First-principles data

Compound  Space group  Method  Atomic volume [A^3/atom]
MnAuSe2  Ibam  r²SCAN+rVV10  23
Sr6MgIn  I4/mmm  r2SCAN  45
Mn3(P2O7)2  P1  r²SCAN+U  14
Sc3Co2Pd  P4/mmm  r2SCAN  16
BaAg2HfS4  I222  r²SCAN+rVV10  25
Y2RhSn2  C2/m  r2SCAN  24
ScMg2Zn  Cmcm  r2SCAN  20
SrMnIn4  Cmcm  r2SCAN  26